First-principles data

CeZr$_{3}$O$_{8}$ in Pm$\bar{3}$m
functional: DFT (PBEsol)
incompressibility: 237 GPa

BaSrZnTeO$_{6}$ in F$\bar{4}$3m
functional: DFT (PBE)
incompressibility: 112 GPa

ordered Al$_{0.5}$Ga$_{0.5}$Sb in P3m1
functional: DFT (PBEsol)
incompressibility: 53 GPa

Ba$_{2}$ZrPbO$_{6}$ in Fm$\bar{3}$m
functional: MACE-MPA-0+D3(BJ) (machine-learned potential)
incompressibility: 135 GPa

RhCo$_{2}$ in P3m1
functional: PET-OMat-S (machine-learned potential)
incompressibility: 172 GPa

VNbO4 in I41md
functional: SevenNet-l3i5 (machine-learned potential)
incompressibility: 200 GPa

Co3CuAg2Sn2 in Pmm2
functional: PET-OMat-S (machine-learned potential)
incompressibility: 110 GPa

Mg$_{12}$Co$_{5}$Ni in C222
functional: MACE-MPA-0 (machine-learned potential)
incompressibility: 63 GPa